DFT results

## BiFeO3 (BFO) (space group P4mm, #99), uniaxial [100] strain of +1.5%
optB88-vdW results
largest on-site spin moment: 3.679 μB
expt.: unstrained BiFeO3 (perovskite, R3c): ordered moment 3.7 μB (for Fe, neutron diffraction)

## Cs2KNi2F7 (space group I4/mmm, #139)
r²SCAN results
largest on-site spin moment: 1.740 μB

## NiTiO3 (nickel titanium oxide) (space group R3, #146)
PBEsol results
remark: doubtful: the cell isn't fully relaxed
largest on-site spin moment: 1.505 μB
energy difference ΔE with respect to the R32 arrangement having 88% dissimilar-atom pairs: 14.78 meV atom⁻¹
expt.: NiTiO3 (trigonal, R-3): ordered moment 2.2 μB (for Ni, 4.2 K)

## C20H12N4NiS8 (space group P-1, #2), under an applied pressure of 4 GPa
HSE06+D3(BJ) results
remark: doubtful: the run may have ended in a false, metastable or unconverged electronic or spin state
largest on-site spin moment: 0.132 μB

## Tl4MoS4 (space group P-43m, #215)
r²SCAN results
remark: doubtful
largest on-site spin moment: 1.398 μB

## Fe4P5O13 (space group P-1, #2)
mBEEF results
remark: not the ground state
largest on-site spin moment: 4.115 μB

## VHf2Pt2S10 (space group P-3m1, #164)
HSE06+D3(BJ) results
largest on-site spin moment: 0.084 μB

## HfVBr6 (space group P-31m, #162), parallel spins
HSE06+D3(BJ) results
largest on-site spin moment: 2.581 μB